NbW₂MoS₈ [P3m1] by PBE+D3(BJ) → formation energy -1.02 eV per atom
Mg₂Ni₈P [P4/mmm] by GGA-PBE → formation energy -0.23 eV per atom
CdNiF4 [I4/mcm] by PBE+U → formation energy -2.33 eV per atom
HfZrN₂ [P4/mmm] by GGA-PBEsol → formation energy -1.97 eV per atom
SnGeO₄ [P2₁/c] by LAK (remark: doubtful: it includes the strain energy of another functional's geometry) → formation energy -1.92 eV per atom
Hf₂N₂S [Immm] by SevenNet-l3i5 (machine-learned potential) → formation energy -1.76 eV per atom
Sn2GePb5 [P3m1] by GGA-PBEsol → formation energy 0.29 eV per atom
In3Ge2 [C2/m] by GGA-PBE → formation energy 0.15 eV per atom
cubic perovskite YAlO3 [Pm-3m] by GGA-PBEsol → formation energy -3.34 eV per atom [measured: YAlO3 (perovskite, Pnma): formation enthalpy = -1813.4 kJ/mol (298 K)]
InAlAsSb [Pm] by SevenNet-0 (machine-learned potential) → formation energy -0.24 eV per atom
Ta₂V₃CN₄ [Cm] by r²SCAN+rVV10 (remark: doubtful: it includes the strain energy of another functional's geometry) → formation energy -1.17 eV per atom
NaMgPt4 [P-6] by optB88-vdW (remark: doubtful: it includes the strain energy of another functional's geometry) → formation energy -0.32 eV per atom
Hf₂SnGeO₈ [Cmm2] by GGA-PBEsol → formation energy -2.65 eV per atom
Au2In3Sb [R3m] by PBE+D3(BJ) (remark: doubtful: it includes the strain energy of another functional's geometry) → formation energy -0.13 eV per atom
YSc2In2N5 [R3m] by GGA-PBE (remark: doubtful: it includes the strain energy of another functional's geometry) → formation energy -1.17 eV per atom
RuCu₂ [Fm-3m] by r²SCAN+rVV10 (remark: doubtful: it includes the strain energy of another functional's geometry) → formation energy 0.92 eV per atom
YScInN₃ [Cmmm] by GGA-PBEsol (remark: doubtful: it includes the strain energy of another functional's geometry) → formation energy -1.21 eV per atom
GeBiSbTe₄ [P2] by PET-OMAD-S (machine-learned potential) → formation energy -0.06 eV per atom
PdNiIn₂ [P2₁/m] by DFT-LDA → formation energy -0.29 eV per atom
Ga₃P₂As [Imm2] by GGA-PBEsol → formation energy -0.37 eV per atom
HfMo₂N₃ [Immm] by GGA-PBEsol → formation energy -0.89 eV per atom
GaAl₂N₃ [P3m1], P3m1 chemical order, 17% hetero-pairs by GGA-PBEsol → formation energy -1.22 eV per atom
NbTa [Pm-3m] by SCAN → formation energy 0.00 eV per atom
Ta₂NbC₃ [I4/mmm] by rSCAN (remark: doubtful: it includes the strain energy of another functional's geometry) → formation energy -0.74 eV per atom
CdZnSeO [I212121] by MACE-MPA-0 (machine-learned potential) → formation energy -0.95 eV per atom
magnesium dititanate (MgTi₂O₅) [Cmc2₁] by WC (remark: doubtful: it includes the strain energy of another functional's geometry) → formation energy -3.06 eV per atom [measured: MgTi2O5 (Cmcm): formation enthalpy = -2508.1 kJ/mol, or -3.2493 eV/atom (298 K)]
ScCd2InO5 [P63/mmc] by DFT-LDA (remark: doubtful: it includes the strain energy of another functional's geometry) → formation energy -2.04 eV per atom
Ga5InN6 [Cm] by GGA-PBE (remark: doubtful: it includes the strain energy of another functional's geometry) → formation energy -0.33 eV per atom
TiZrTaNbS8 [P2/m] by GGA-PBEsol (remark: doubtful: it includes the strain energy of another functional's geometry) → formation energy -1.28 eV per atom
IrNi3Ge2Si2 [Pm] by DFT-LDA (remark: doubtful: it includes the strain energy of another functional's geometry) → formation energy -0.49 eV per atom
LiVS3 [R3c] by GGA-PBEsol (remark: doubtful: it includes the strain energy of another functional's geometry) → formation energy -0.80 eV per atom
BaSc₂TiO₆ [R32] by GGA-PBE → formation energy -3.04 eV per atom